rev-vdW-DF2 run on SiH3OC(CH3)(CHC(CH3)(O))/Co(0001) (remark: this method missed its lab check on binding energies; a lower, chelated state may have been missed; some starts fell apart, so it may be short-lived) finished: free energy of adsorption with harmonic vibrational contributions at 200 °C and 10 Pa = 0.38 eV, free energy of adsorption with harmonic vibrational contributions at 300 °C and 10 Pa = 0.65 eV, free energy of adsorption with harmonic vibrational contributions at 400 °C and 10 Pa = 0.91 eV
r2SCAN+rVV10//rev-vdW-DF2 run on MoOI adspecies on the Si termination of Mo3Si(110) (remark: the same calculation in rev-vdW-DF2 missed its lab check on binding energies) finished: free energy of adsorption with harmonic vibrational contributions at 200 °C and 10 Pa = -3.88 eV, free energy of adsorption with harmonic vibrational contributions at 300 °C and 10 Pa = -3.58 eV, free energy of adsorption with harmonic vibrational contributions at 400 °C and 10 Pa = -3.28 eV
r2SCAN+rVV10//rev-vdW-DF2 run on O2 adsorbed on Si-terminated C49-TiSi2(021) (axes a < c < b) (remark: the same calculation in rev-vdW-DF2 missed its lab check on binding energies; some starts fell apart, so it may be short-lived) finished: free energy of adsorption with harmonic vibrational contributions at 200 °C and 10 Pa = -1.54 eV, free energy of adsorption with harmonic vibrational contributions at 300 °C and 10 Pa = -1.30 eV, free energy of adsorption with harmonic vibrational contributions at 400 °C and 10 Pa = -1.05 eV
RPBE//rev-vdW-DF2 run on Rh(111) with adsorbed CH2CHCHO (remark: the same calculation in rev-vdW-DF2 missed its lab check on binding energies) finished: free energy of adsorption with harmonic vibrational contributions at 200 °C and 10 Pa = 0.66 eV, free energy of adsorption with harmonic vibrational contributions at 300 °C and 10 Pa = 0.96 eV, free energy of adsorption with harmonic vibrational contributions at 400 °C and 10 Pa = 1.25 eV
optB88-vdW//rev-vdW-DF2 run on CH3NC(CH3)NCH2 adspecies on the Al termination of RuAl(100) (remark: the same calculation in rev-vdW-DF2 missed its lab check on binding energies) finished: free energy of adsorption with harmonic vibrational contributions at 200 °C and 10 Pa = -2.00 eV, free energy of adsorption with harmonic vibrational contributions at 300 °C and 10 Pa = -1.69 eV, free energy of adsorption with harmonic vibrational contributions at 400 °C and 10 Pa = -1.38 eV
r2SCAN+rVV10//rev-vdW-DF2 run on Mo(321) with adsorbed AlCl (remark: the same calculation in rev-vdW-DF2 missed its lab check on binding energies) finished: free energy of adsorption with harmonic vibrational contributions at 200 °C and 10 Pa = -2.98 eV, free energy of adsorption with harmonic vibrational contributions at 300 °C and 10 Pa = -2.74 eV, free energy of adsorption with harmonic vibrational contributions at 400 °C and 10 Pa = -2.50 eV
r2SCAN+rVV10//rev-vdW-DF2 run on SiF3N(CH3)2 on the Si-terminated PtSi(011) surface (axes b < a < c) (remark: the same calculation in rev-vdW-DF2 missed its lab check on binding energies) finished: free energy of adsorption with harmonic vibrational contributions at 200 °C and 10 Pa = 0.35 eV, free energy of adsorption with harmonic vibrational contributions at 300 °C and 10 Pa = 0.63 eV, free energy of adsorption with harmonic vibrational contributions at 400 °C and 10 Pa = 0.91 eV
optB88-vdW//rev-vdW-DF2 run on Ir(111) with adsorbed CH3C(CH3)O (remark: the same calculation in rev-vdW-DF2 missed its lab check on binding energies) finished: free energy of adsorption with harmonic vibrational contributions at 200 °C and 10 Pa = 0.63 eV, free energy of adsorption with harmonic vibrational contributions at 300 °C and 10 Pa = 0.92 eV, free energy of adsorption with harmonic vibrational contributions at 400 °C and 10 Pa = 1.21 eV
rev-vdW-DF2 run on Al(CH3CH(CH3)O)(N(CH3)2)2 adsorbed on Al-terminated γ-TiAl(110) (remark: this method missed its lab check on binding energies) finished: free energy of adsorption with harmonic vibrational contributions at 200 °C and 10 Pa = -1.35 eV, free energy of adsorption with harmonic vibrational contributions at 300 °C and 10 Pa = -0.99 eV, free energy of adsorption with harmonic vibrational contributions at 400 °C and 10 Pa = -0.64 eV
r2SCAN+rVV10//rev-vdW-DF2 run on adsorbed acacH on Pt(111), Hacac: acetylacetone (enol) (remark: the same calculation in rev-vdW-DF2 missed its lab check on binding energies) finished: free energy of adsorption with harmonic vibrational contributions at 200 °C and 10 Pa = -0.18 eV, free energy of adsorption with harmonic vibrational contributions at 300 °C and 10 Pa = 0.12 eV, free energy of adsorption with harmonic vibrational contributions at 400 °C and 10 Pa = 0.43 eV
rev-vdW-DF2 run on SiH3Br/t-MoSi2(112) (Si-terminated) (remark: this method missed its lab check on binding energies) finished: free energy of adsorption with harmonic vibrational contributions at 200 °C and 10 Pa = 0.73 eV, free energy of adsorption with harmonic vibrational contributions at 300 °C and 10 Pa = 0.95 eV, free energy of adsorption with harmonic vibrational contributions at 400 °C and 10 Pa = 1.16 eV
r2SCAN+rVV10//rev-vdW-DF2 run on CH3CH(CH3)NCHCH3 adspecies on the Si termination of CoSi2(111) (remark: the same calculation in rev-vdW-DF2 missed its lab check on binding energies) finished: free energy of adsorption with harmonic vibrational contributions at 200 °C and 10 Pa = 0.01 eV, free energy of adsorption with harmonic vibrational contributions at 300 °C and 10 Pa = 0.32 eV, free energy of adsorption with harmonic vibrational contributions at 400 °C and 10 Pa = 0.62 eV
rev-vdW-DF2 run on Al(N(CH3)2)2Br adsorbed on Al-terminated Al3Ti(110) (remark: this method missed its lab check on binding energies) finished: free energy of adsorption with harmonic vibrational contributions at 200 °C and 10 Pa = -1.28 eV, free energy of adsorption with harmonic vibrational contributions at 300 °C and 10 Pa = -0.96 eV, free energy of adsorption with harmonic vibrational contributions at 400 °C and 10 Pa = -0.64 eV
r2SCAN+rVV10//rev-vdW-DF2 run on adsorbed atomic F on Si-terminated NiSi2(111) (remark: the same calculation in rev-vdW-DF2 missed its lab check on binding energies) finished: free energy of adsorption with harmonic vibrational contributions at 200 °C and 10 Pa = -4.33 eV, free energy of adsorption with harmonic vibrational contributions at 300 °C and 10 Pa = -4.12 eV, free energy of adsorption with harmonic vibrational contributions at 400 °C and 10 Pa = -3.92 eV
rev-vdW-DF2 run on SiCl2F2 adsorbed on Si-terminated MnP-type RhSi(011) (axes b < a < c) (remark: this method missed its lab check on binding energies) finished: free energy of adsorption with harmonic vibrational contributions at 200 °C and 10 Pa = 0.83 eV, free energy of adsorption with harmonic vibrational contributions at 300 °C and 10 Pa = 1.06 eV, free energy of adsorption with harmonic vibrational contributions at 400 °C and 10 Pa = 1.30 eV
rev-vdW-DF2 run on HI on Co/Si-terminated CoSi(100) (remark: this method missed its lab check on binding energies) finished: free energy of adsorption with harmonic vibrational contributions at 200 °C and 10 Pa = 0.31 eV, free energy of adsorption with harmonic vibrational contributions at 300 °C and 10 Pa = 0.53 eV, free energy of adsorption with harmonic vibrational contributions at 400 °C and 10 Pa = 0.74 eV